First-principles data

Formula	Symmetry	Method	Permittivity at 633 nm (ε1)	Permittivity at 633 nm (ε2)
orthorhombic SrCaCuSi3	Fmmm, No. 69	r²SCAN	12	14
tetragonal Sr2Pd3CuAl4	P-4m2, No. 115	r²SCAN	-13	13
tetragonal CaCoRuP2	I-4m2, No. 119	r²SCAN	3.5	14
Y2Ni3Ge	R-3m	r²SCAN	-5.3	14